First-principles data

compound; symmetry; system; functional; remark; result; observed
DyPt4In; F-43m; -; DFT-r2SCAN; -; "zz component of the Pt electric-field-gradient tensor in its principal axis system -31.2 ×10²¹ V/m²; electric field gradient asymmetry η at the platinum nucleus 0.00"; -
amorphous Se0.66Sb0.34; -; -; DFT-r2SCAN; -; εs 20.786; -
Cu2TiTe3; C2/m; n-type carriers; r2SCAN + SOC; The undoped crystal's own electrons and holes change the coefficient by 10 μV/K or more up to 10²⁰ per cm³ at 300 K, up to 10²⁰ at 600 K and up to 10²¹ at 900 K, and the second set's often at heavier doping and lower temperature too. Those values, of which some even have their sign reversed, hang on the overlap, and on giving electrons and holes the same relaxation time. r2SCAN can close a real gap; Seebeck coefficient at 300 K and a carrier concentration of 1e+19 cm⁻³ -1 μV K⁻¹; -
AuGeTe4; C2/m; -; r2SCAN+rVV10; -; "zz component of the Au electric-field-gradient tensor in its principal axis system -6.35 ×10²¹ V/m²; electric field gradient asymmetry η at the gold nucleus 0.14; unsigned quadrupole coupling constant (QCC) of Au 84.0 MHz; highest NQR transition frequency for Au 42.1 MHz"; -
Mn2Ru(CN)6; P-31m; 300 K; DFT-r2SCAN; -; "median mean free path of heat carriers 29 nm; median speed of heat-carrying phonons 2.8 km s⁻¹; τ_median of heat-conducting phonons 8.9 ps"; -
PtAs2; Pa-3; -; GW (G0W0 from r2SCAN); -; "calculated smallest direct band-gap energy Eg,dir 1.24 eV; calculated energy gap including spin-orbit interaction 0.50 eV; calculated direct gap Eg,dir with spin-orbit coupling included 1.17 eV"; band gap = 0.5 eV (ceramic, thermal gap, approximate, resistivity vs temperature)
BaSi4O9; P-6c2; V(Si)^{×}, 6k site at (0.45, 0.03, 0.25), Si-rich conditions; DFT-r2SCAN; -; "unrelaxed defect formation energy 15.72 eV; ΔM_net 2 μB"; -
LiNb3O8; P21/c; holes; HSE06 + SOC; -; "largest ratio of power factor to scattering time at 300 K 6.3 ×10¹⁰ W/(m K² s); largest ratio of power factor to scattering time at 600 K 8.0 ×10¹⁰ W/(m K² s)"; -
KAg5S3; P-62c; Mn on Ag's site, site 6h at 0.31 0.0 0.25, in the growth that favours it most; r2SCAN with HSE06 band edges; further charges may be stable; midgap formation energy 0.64 eV; -
NaBa4Sb3O12; Im-3m; Ba on Na's site, in the growth that favours it most; r2SCAN with HSE06 band edges; further charges may be stable; midgap formation energy 0.02 eV; -
Mg8Pt2Ge; Immm; -; DFT-r2SCAN; -; "zz component of the Pt electric-field-gradient tensor in its principal axis system -7.94 ×10²¹ V/m²; electric field gradient asymmetry η at the platinum nucleus 0.30"; -
cubic double perovskite Ba2MgWO6; -; K(Ba); DD-RSH-CAM; further charges may be stable; "E(0/+) - E_VBM 1.44 eV; donor ionization energy (0/+) 4.09 eV"; -
Rb3FeO3; C2/m; -; DFT-r2SCAN; -; Curie–Weiss temperature -257 K; -
ScMg2Au2Zn2; R-3m; Au-197 Mossbauer data; DFT-r2SCAN; -; "quadrupole splitting (QS) at the Au site 2.49 mm/s; zz component of the Au electric-field-gradient tensor in its principal axis system 23.5 ×10²¹ V/m²; electric field gradient asymmetry η at the gold nucleus 0.00"; -
V5Mn; Cmmm; -; DFT-r2SCAN; -; second-order elastic constant C13 55.3 GPa; -
Fe3Pt/ZnO(0001) metal-semiconductor junction; -; -; r2SCAN with HSE06 band edges; this method failed its lab check; n-type SBH 0.28 eV; -